Computed values

compound & space group & system & functional & remark & result \\
\hline
GaAlP2 & R3m & - & r²SCAN & - & conduction-band effective mass 0.33 m0 \\
Cd$_{2}$SSe & R3m, no. 160 & - & SevenNet-0 (machine-learned potential) & - & volume per atom 28.1 Å³/atom \\
InGaS$_{2}$ & R3m, no. 160 & lattice parameters set to InGaSe$_{2}$ values & PBE+D3(BJ) & - & arithmetic mean of the Voigt and Reuss shear moduli 11.60 GPa; isotropic Young's modulus in the Voigt–Reuss–Hill (VRH) scheme 26.07 GPa; c$_{11}$ 60.96 GPa; c$_{12}$ 10.71 GPa; c$_{13}$ 1.02 GPa \\
1T-SnSSe & - & - & DFT-LDA & without LO-TO splitting & ω$_{max}$(Γ) 310 cm^-1 \\
BeZn$_{3}$S$_{4}$ & P3m1, no. 156 & - & GW (G₀W₀@PBE) & - & theoretical band gap 3.94 eV \\
TiPtAl$_{2}$ & Fm-3m, no. 225 & - & EAM (force field) & without LO-TO splitting & ω$_{max}$(Γ) 245 cm^-1 \\
Zn4S2SeTe & Pmm2 & - & GGA-PBEsol & - & a-axis length 3.980 angstrom; lattice constant b 3.981 angstrom; length of lattice vector c 11.13 angstrom; volumetric mass density 5.012 g/cm³; ⟨d$_{NN}$⟩ 2.403 angstrom; d$_{min}$(Se–first shell) 2.439 angstrom \\
novgorodovaite (CaCH$_{2}$O$_{3}$Cl) & - & biaxial ε$_{∥}$ = -1%, (001) plane & r²SCAN & - & theoretical direct gap E$_{g}$,dir 4.088 eV \\
Ge$_{2}$MoCrTe$_{6}$ & - & isolated sheet, ε$_{biax}$ = -2% in plane & GGA-PBE & - & electron work function 4.80 eV \\
V$_{4}$C$_{3}$N & Pm-3m, no. 221 & - & PET-OMat-S (machine-learned potential) & - & compression modulus 282 GPa \\
defect stannite zinc gallium sulfide & - & - & GGA-PBE & - & ΔE relative to the I-4 configuration 7.189 meV per atom \\
MnRhCd$_{2}$ & Fm-3m, no. 225 & at a pressure of 3 GPa & GGA-PBE & - & net magnetization 0.91 Bohr magnetons per atom \\